MACE-MPA-0 (machine-learned potential) predicts that LuZnAsO (space group R-3m, no. 166) has a formation energy of -1.88 eV per atom.

vdW-DF-C09 predicts that KYPo2 (space group P6_3/mmc, no. 194) has a formation energy of -1.22 eV per atom.

PET-OMAD-S+D3(BJ) (machine-learned potential) predicts that MgLiVO4 (space group Cmcm, no. 63) (at 5 GPa) has a lowest optical phonon at the zone centre (negative if imaginary) of 101.7 cm⁻¹.

PBEsol+DMFT predicts that TaNb3C4 (space group I4/mmm, no. 139) has a largest lasting moment of a d shell in the paramagnet of 0.025 μB, a largest instantaneous moment of a d shell of 1.653 μB and a mass enhancement of the quasiparticles of 1.046.

vdW-DF predicts that pseudocubic Si3P4 (space group P-43m, no. 215) has a lowest optical phonon at the zone centre (negative if imaginary) of 159.3 cm⁻¹.

AM05 gives RuAgBi2O6 (space group R3) a density of states within about 0.2 eV of the Fermi level of 0.560 states/eV per atom, a spin polarisation near the Fermi level of -6.32 % and a largest spin moment on one atom of 0.163 μB.

PET-MAD-S 1.6+D3(BJ) (machine-learned potential) predicts that CsNaLi4AsP (space group Pmm2, no. 25) has a lowest optical phonon at the zone centre (negative if imaginary) of 53.94 cm⁻¹.

PET-MAD-S 1.6 (machine-learned potential) predicts that LaZn3 (space group P6_3/mmc, no. 194) has a volume of 20.9 Å³ per atom.

r²SCAN gives CsHSe (space group P2_1/m, no. 11) a formation energy of -0.85 eV per atom. Experiment gives CsHSe (Pm-3m) a formation enthalpy of -36.7 kcal/mol (298 K).

AM05 predicts that Sc2RuCo (space group P4/mmm, no. 123) has a formation energy of -0.40 eV per atom.

PBEsol predicts that Cd2Zn2STe3 (space group Amm2, no. 38) (remark: doubtful: the gap is so narrow that the bands may be inverted) has a hole mass (harmonic mean over directions) of 0.147 m_e.

PBEsol predicts that AgAlGeSeS3 (space group P1, no. 1) (remark: doubtful) has a hole mass (harmonic mean over directions) of 1.437 m_e.

optB86b-vdW gives BaInN (space group P4/nmm, no. 129) a volume of 23.6 Å³ per atom.

TM predicts that WMoRu3Ir3 (space group Amm2, no. 38) has a calculated band gap of 0.00 eV.

HSE06 gives YPd2Al3 (space group P6/mmm, no. 191) (+1.5% biaxial strain in the (10-10) plane) a lowest optical phonon at the zone centre (negative if imaginary) of 121.2 cm⁻¹.

HSE06 gives Eu2O2Se (space group P-3m1, no. 164) (-2% uniaxial strain along [11-20]) a volume of 18.1 Å³ per atom.

DD-r2SCANH+SOC predicts that Sc3In2GaN6 (space group Amm2, no. 38) has a calculated smallest direct gap of 2.147 eV.

r2SCAN+D3(BJ)-ATM gives Zn8S6TeSe (space group Pm, no. 6) an electron effective mass of 0.18 electron masses.

rVV10 gives SrTa2Si2C (space group P4/mmm, no. 123) a formation energy of -0.39 eV per atom.

PBEsol+D3(BJ) predicts that GaAl2P2As (space group I-4m2, no. 119) (+1.5% biaxial strain in the (001) plane) has an energy relative to the unstrained cell of 3.469 meV/atom and a mean in-plane stress, positive in tension of 1.779 GPa.

r²SCAN predicts that BaCaSi4 (space group I-4m2) has a density of 3.471 g/cm³, a mean distance to the nearest neighbour of 2.625 Å, a lattice constant a of 4.477 Å, a lattice constant c of 13.83 Å and a mean distance from the Ba site to its 12 nearest neighbours of 3.332 Å.

r²SCAN predicts that Sr2PdPtGe6 (space group Amm2) has a volume of 20.6 Å³ per atom.

HISS predicts that SnVGe2 (space group Pmc2_1, no. 26) (remark: doubtful) has a density of states within about 0.2 eV of the Fermi level of 0.424 states/eV per atom.

HSE06 gives gamma-In2S3 (space group P-3m1, no. 164) a calculated band gap of 1.61 eV. Experimentally, In2S3 (γ, P-3m1) has an optical gap of 1.44 eV (300 K, Sb-doped, absorption).